Simulation summary

CaMgO4 (P21/c), (001) surface, 5.2 Å film by GGA-PBE → ionization energy 4.56 eV
ordered Si₀.₅Ge₀.₅C (P4̄m2), neutral Ge_{C} (next to 2 Ge and 2 Si), 32-atom supercell by r2SCAN meta-GGA → calculated widest gap near the Fermi level 0.365 eV, calculated gap between filled and empty levels 0.365 eV
GaIn₂Se₃ (P1), 2D slab, 1-layer slab by PBE+D3(BJ) → calculated smallest direct gap 1.824 eV
(010) TiGeSi surface (C2/c), 16.7 Å thin film by GGA-PBE (remark: doubtful: it includes the strain energy of another functional's geometry) → surface energy 1.41 J/m2
zirconium oxide, (100)-oriented slab, ≈8 Å thick, O → S substitution at the outermost O sites by GGA-PBEsol → mean distance to the nearest neighbour 2.123 Å, height between the outermost atoms 8.365 Å, distance from a replaced site to the nearest atom of the rest of the film 2.418 Å
In₆GaP₇ (R3m), Ge_{In} (site 2 of 6), 16.7% Ge-doped by GGA-PBEsol → lattice constant a 4.119 Å, lattice constant c 68.92 Å, mean distance from the doped site to its 4 nearest neighbours 2.416 Å, change in volume per atom -2.131 %
ordered GaTe₀.₂₅Se₀.₇₅ (P3m1), Cl_{Se} (site 2 of 3), 1 out of 12 by DFT-LDA (remark: doubtful: it includes the strain energy of another functional's geometry) → substitution energy 0.37 eV
Si7C (Amm2), neutral O interstitial, 32-atom cell by GGA-PBE → density of states within about 0.4 eV of the Fermi level 0.099 states/eV per atom